Simulation summary

rev-vdW-DF2 run on Si(001)-(2×1) surface terminated with hydrogen except at the reaction site, band of the antisymmetric Si-H stretch of SiH2 bonded to Cl and Sn (one mode per cell) at the reacting site after the step SiH2Cl2(g) → SiH2Cl* + Cl* (at the two atoms of one dimer (bare Si and bare Sn)), in-plane cell area of 2.4 nm² (remark: not checked against measurements; the product may have lower forms) finished: infrared intensity I⊥ (per cell, field perpendicular to the surface plane) = 7.5 km/mol
DFT (PBEsol) run on a-SiO2 surface at a coverage of 4.1 OH/nm², band of the O-H stretch of OH bonded to Si (2 modes per cell), in-plane cell area of 1.5 nm² (remark: not checked against measurements; one small patch, and a learned potential made the glass) finished: infrared intensity I⊥ (per cell, field perpendicular to the surface plane) = 67 km/mol
r2SCAN+rVV10 run on β-Si3N4(0001) with surface densities of 6.0 nm⁻² for NH2 and 6.0 nm⁻² for NH, band of the less bonded N-H stretch of hydrogen-bonded NH2 bonded to Si (one mode per cell) at the reacting site after the step N-H* + Hf(NMe2)4 → N-Hf(NMe2)3* + HNMe2, in-plane cell area of 1.5 nm² (remark: not checked against measurements; the product may have lower forms) finished: infrared intensity I⊥ (per cell, field perpendicular to the surface plane) = 17 km/mol